* Sr2AuZn (Amm2): SCAN density of states within about 0.2 eV of the Fermi energy 0.627 states/eV per atom, ⟨v<sub>F</sub>⟩ 4.306 10⁵ m/s
* Ba1 Cl4 Fr2 (I4/mmm, no. 139), on the lattice of Fr2PbCl4: BLYP+SOC minimum optical phonon frequency ω<sub>min</sub> at the Γ point (imaginary modes negative) -26.72 cm-1
* ordered K<sub>0.6</sub>Li<sub>0.4</sub>I (Imm2, no. 44): GGA-PBEsol (remark: doubtful) hole conductivity effective mass (directional harmonic mean) 1.480 m_0
* In6 P5 Sb1 (P3m1, no. 156): GGA-PBEsol single-crystal elastic constant C44 22.98 GPa, Poisson's ratio (Hill) 0.303, Vickers hardness predicted by an empirical model 4.145 GPa, polycrystalline longitudinal elastic wave velocity v<sub>l</sub> 4.417 km s⁻¹, transverse sound velocity v<sub>t</sub> of the polycrystalline aggregate 2.347 km s⁻¹, θ<sub>D</sub> from the mean sound velocity 260.9 K